Al on Si's site in a stack of amorphous SiO2 between Mo(110) electrodes with 1.8 more O per nm² (3.2 Å from the electrode's outer plane at interface 1, in the amorphous SiO2, at a site bonded to 4 O, 8.9×10¹³ per cm²) was studied in HSE06 (remark: one site in one model; includes a wider rearrangement of the stack; a hybrid's energy for a metal is a doubtful reference; not checked against measurements), where its formation energy at the electrode's Fermi level (against fcc Al and Si) equals -1.21 eV.